First-principles data

L12 CrNi3, uniaxially strained by -2% along [001] by MS-PBEl -> net magnetic moment μ 0.55 μB/atom